DFT results

Compound & Space group & System & Method & Remark & Result \\
\hline
Mo3W3Ir4Ni2 & Imm2, #44 & - & r2SCAN & - & N(E) within ~0.4 eV of EF 0.749 states/eV per atom; ΔE_mix vs. P-6m2 Mo3Ir2Ni and P-6m2 W3Ir2Ni 0.966 meV per atom \\
ZnNbF6(11-20) slab & P312, #149 & 12.5 Å thick film & PBEsol & - & work function 4.90 eV \\
H3GaNF3 & C2, #5 & arsenic-for-nitrogen substitution (As_N), 1 of 6 replaced & HSE06 & - & calculated widest band gap in the vicinity of the Fermi level 5.815 eV; calculated E_gap (HOMO-LUMO) 5.815 eV \\
ZnAs2F12 & P-1, #2 & - & r²SCAN+D3(BJ) & - & volume per atom 12.0 Å3/atom \\
Y3N2 & R-3m & - & r2SCAN & - & N(E) within ~0.2 eV of EF 0.582 states/eV per atom \\
Au5InGe & P4/mmm, #123 & - & PBEsol & - & N(E) within ~0.4 eV of EF 0.316 states/eV per atom \\
YTlGeBr6(11-20) slab & P312, #149 & 7.2 Å thick film & HSE06 & - & calculated Eg^dir 4.436 eV \\
MgCd2ZnS4 & R3m, #160 & - & PBEsol & without LO-TO splitting & ω_max(Γ) 371 cm-1 \\
La2ZnTiO6 & P21/c & (010) surface, 11.2 Å film & r²SCAN+rVV10 & - & specific surface energy 1.39 J/m² \\
Pt4Pd3(010) slab & Immm, #71 & 3.9 Å thick film & r2SCAN & - & mean NN distance 2.632 Å; slab thickness d between the centres of the outermost atoms 2.197 Å; shortest nearest-neighbor distance 2.571 Å \\
scandium oxyorthosilicate & I41/amd, #141 & neutral silicon vacancy (V_Si), 32-atom supercell & HSE06 & doubtful & calculated widest band gap in the vicinity of the Fermi level 2.837 eV \\
Zn7Al(100) slab & I4/mmm, #139 & 9.7 Å thick film & HISS & - & N(E) within ~0.2 eV of EF 0.301 states/eV per atom \\